Simulation summary

At the r²SCAN level, monoclinic SrMg3Pt (P2_1/m) shows a bulk modulus B of 38 GPa.

At the r²SCAN level, orthorhombic Ca2Pd2In (Cmmm) shows an average QTAIM charge of Ca of 1.37 e, an average QTAIM charge of Pd of -1.10 e and an average QTAIM charge of In of -0.53 e.

At the r²SCAN+rVV10 level, NaTlGe2Cl6 (C2/c) shows a dNN(Ge–Cl) of 2.33 Å, a dNN(Na–Cl) of 2.81 Å and a dNN(Tl–Cl) of 3.19 Å.

According to r²SCAN, orthorhombic Mn2Ru3Ga (Cmmm) has a dNN(Mn–Ru) of 2.57 Å and a dNN(Ru–Ga) of 2.59 Å.

According to r²SCAN, Li8PuS6 (R-3) has a magnetisation μ0M of 0.18 T.

At the r²SCAN level, monoclinic Zr3Co2Si4 (C2/m) shows a C46 of 1.5 GPa.

At the r²SCAN+rVV10 level, rhombohedral BaZrBi2 (R-3m) shows a number of electrons in occupied 5p states per Ba atom of 6.0, a mean energy of the filled barium 5p states measured from the Fermi level of -13.91 eV, a number of electrons in occupied 4d states per Zr atom of 2.8, a mean energy of the filled zirconium 4d states measured from the Fermi level of -2.14 eV, a number of electrons in occupied 6s states per Bi atom of 1.7 and a mean energy of the filled bismuth 6s states measured from the Fermi level of -10.62 eV.

According to r²SCAN, Fe2MnSi (Fm-3m) has a d ln M/d ln V of 1.58 and a modulus of hydrostatic compression of 221 GPa.

At the r²SCAN level, triclinic Li2AgPtCl8 (P-1) shows an effective mass of electrons in the [1−10] direction of 0.44 m_0 and an effective mass of electrons along the crystallographic c axis of 24 m_0.

At the r²SCAN level, hexagonal SrNi4Ga6 (P-6m2) shows a reflectance (λ = 450 nm) of 46 %, a reflectance (λ = 550 nm) of 61 %, a reflectance (λ = 633 nm) of 66 % and a reflectance (λ = 650 nm) of 67 %.

At the r²SCAN + spin-orbit coupling level, Zr8Fe3Cu (C222) shows a Cu orbital moment for magnetization along the b axis of -0.002 μB and an orbital moment of Cu for c-axis magnetisation of -0.003 μB.

At the r²SCAN+rVV10 level, orthorhombic Cs2AgNbS4 (Fddd) shows an effective mass of electrons along the crystallographic c axis of 2.0 m_0, an electron effective mass along b of 2.1 m_0 and a me*[100] of 2.2 m_0.